Calculated properties

The (100) surface of Fe2Pt2Ni3 [C2/m] (8.1 Å film) was studied in BEEF-vdW, where its work function φ equals 4.75 eV. Within GGA-PBEsol, a (010)-oriented surface of Ti3Nb [No. 38] (9.5 Å film) is found to have a work function φ of 3.43 eV. A (110) slab of NbNi2Sn (about 11 Å thick, with Pb for the outermost Sn) was studied in r²SCAN, where its work function φ equals 4.37 eV. Within SOGGA, a (100) slab of LaNiCuSi2 (about 8 Å thick (on the ordered crystal's own axes)) is found to have a work function φ of 3.86 eV. A (100)-oriented surface of TaCo4Al3 [No. 139] (10.2 Å film) was studied in r²SCAN+rVV10, where its work function φ equals 4.77 eV. A (10-11)-oriented surface of Mg7In2 [No. 162] (8.1 Å film) was studied in GGA-PBEsol, where its work function φ equals 3.76 eV. Within GGA-PBEsol, the (001) surface of Pd4Ni [I4/mmm] (9.3 Å film) is found to have a work function φ of 5.20 eV. A (11-20)-oriented surface of HfInSe2 [No. 160] (7.2 Å film) was studied in DFT-LDA, where its work function φ equals 4.32 eV. The (001) surface of HfAg [P4/nmm] (6.5 Å film) was studied in rev-vdW-DF2, where its work function φ equals 4.20 eV. A (010)-oriented surface of MgPt2Si2 [No. 12] (6.8 Å film) was studied in r²SCAN, where its work function φ equals 4.61 eV. The (110) surface of La5Ag4Cu [P4/mmm] (10.4 Å film) was studied in HISS, where its work function φ equals 2.89 eV. A (100)-oriented surface of Ti4CO5 [No. 12] (6.1 Å film) was studied in OFR2, where its work function φ equals 3.00 eV. A (001) slab of CaInF6 (about 13 Å thick, with Cl for the outermost F) was studied in r²SCAN, where its work function φ equals 8.72 eV. The (10-11) surface of VSn [P6/mmm] (7.6 Å film) was studied in r²SCAN+SOC, where its work function φ equals 4.49 eV. Within SCAN+rVV10, a (010)-oriented surface of TiTaAl4 [No. 63] (18.2 Å film) is found to have a work function φ of 4.23 eV. Within optB86b-vdW, a (010)-oriented surface of HfCrSi [No. 62] (6.8 Å film) is found to have a work function φ of 4.24 eV. A (100)-oriented surface of Ir3Ni [No. 139] (9.4 Å film) was studied in HSE, where its work function φ equals 5.55 eV. The (100) surface of SnZn2Sb2 [I4cm] (4.2 Å film) was studied in HSE, where its work function φ equals 4.37 eV. A (110)-oriented surface of TiTaWAl [No. 216] (9.0 Å film) was studied in rMS-RPBEl, where its work function φ equals 4.47 eV. Within r²SCAN, the (110) surface of Sc2NbZn [P4/mmm] (4.3 Å film) is found to have a work function φ of 3.67 eV. A (100)-oriented surface of MgHfBi [No. 129] (6.5 Å film) was studied in HISS+SOC, where its work function φ equals 3.94 eV. The (100) surface of FeCo3Pd3 [Imm2] (6.6 Å film) was studied in r²SCAN, where its work function φ equals 4.29 eV. Within GGA-PBEsol, a (10-10)-oriented surface of FeGa2Al6 [No. 189] (12.1 Å film) is found to have a work function φ of 4.34 eV. Within HISS, the (001) surface of CoPd2 [C2/m] (11.9 Å film) (remark: doubtful) is found to have a work function φ of 4.55 eV.